First-principles data

Compound & Space group & Case & Functional & Remark & Vacuum work function [eV] \\
\hline
rhombohedral Zn2PBr & No. 160 & 2D slab, 4 layers & PBE+D3(BJ) & doubtful & 4.12 \\
orthorhombic FeNiB2 & No. 31 & (010) surface, 15.3 Å film & BLYP & - & 3.97 \\
Mo3WSi8 & Immm & (010) surface, 7.9 Å film & DFT-PBEsol & - & 4.48 \\
orthorhombic HfMoSi & No. 62 & (100) surface, 10.4 Å film & DFT-r2SCAN & - & 3.31 \\
IrPtSi2 & - & film with its surfaces parallel to the (100) planes, about 7 Å thick (on the ordered crystal's own axes), with Co for the outermost Ir & optB88-vdW & - & 4.91 \\
orthorhombic TiPdSi2 & No. 31 & (100) surface, 3.9 Å film & DFT-PBE & - & 4.55 \\
monoclinic PtPdTe2Se2 & No. 6 & 2D slab, 2 layers & vdW-DF-cx & doubtful & 5.40 \\
tetragonal CsO2 & - & (001) surface, 7.1 Å film & DFT-PBEsol & - & 3.99 \\
monoclinic HfZrSe2Te2 & No. 12 & 2D slab, 2 layers & rVV10 & - & 5.03 \\
Ti3CN2 & P21/m & (100) surface, 10.5 Å film & DFT (LDA) & - & 4.02 \\
orthorhombic Ti2Mo2CN3 & No. 44 & (100) surface, 7.2 Å film & DFT (LDA) & - & 4.13 \\
trigonal ZrTe2 & No. 164 & 2D slab, 3 layers & DFT (LDA) & - & 5.14 \\